{"compound": "silver tin telluride (Ag2SnTe3)", "space_group": "Imm2", "method": "SevenNet-0 (machine-learned potential)", "lowest optical phonon frequency at Γ (imaginary shown as negative) [cm-1]": 22.18}
{"compound": "ordered In0.4Ga0.2Al0.4As", "space_group": "R3m", "method": "PET-OMat-S (machine-learned potential)", "lowest optical phonon frequency at Γ (imaginary shown as negative) [cm-1]": 34.23}
{"compound": "intermetallic Fe2Co2PtNi", "space_group": "Amm2", "method": "PET-OMat-S (machine-learned potential)", "lowest optical phonon frequency at Γ (imaginary shown as negative) [cm-1]": 122.7}
{"compound": "Al2NP", "space_group": "R3m", "method": "MACE-MPA-0 (machine-learned potential)", "lowest optical phonon frequency at Γ (imaginary shown as negative) [cm-1]": 157.7}